* Zn4Ge2SnSiN8 (P1): PBEsol electron effective mass 0.18 m0
* monoclinic BiSbTe3 (P2_1/m, monoclinic), 2D sheet, 1 layer: PBE+D3(BJ) electron effective mass 0.10 m0
* monoclinic Al3As6Ga2In3P2 (Pm, monoclinic): r2SCAN electron effective mass 0.10 m0
* orthorhombic Al2N4ScY (Pmm2, orthorhombic): LDA electron effective mass 0.33 m0
* monoclinic In4SSe2Te (Pm, monoclinic), 2D sheet, 2 layers: PBE+D3(BJ) electron effective mass 0.17 m0
* monoclinic HfPtS4 (P2/m, monoclinic): PBE+D3(BJ) (remark: doubtful: the cell's symmetry or starting geometry may have kept it from a lower structure) electron effective mass 0.45 m0
* CsRbMg2Cl6 (P-6m2): PBE+D3(BJ) electron effective mass 0.38 m0
* Sr4HfZrTi2O12 (Pmm2): r2SCAN electron effective mass 3.09 m0
* triclinic ordered Hf0.75Zr0.25S2 (P1, triclinic): PBE electron effective mass 0.63 m0
* triclinic AsBi6Cl2O8PSb2 (P1, triclinic): PBE electron effective mass 0.35 m0
* trigonal antimony trisulfide (P-3m1, trigonal), 2D sheet, 2 layers: PBE+D3(BJ) electron effective mass 0.16 m0
* monoclinic Al3LuO6 (Cm, monoclinic): PBE electron effective mass 0.37 m0
* W3MoS8 (Cm), sheet, 1 layer: PBE+D3(BJ) electron effective mass 0.42 m0
* HfSnO4 (Pmma): AM05 electron effective mass 0.83 m0
* tetragonal GeHfN8Si4 (I-4, tetragonal): LDA electron effective mass 0.51 m0
* triclinic Ge3N8SiZn4 (P1, triclinic): GLLB-SC electron effective mass 0.24 m0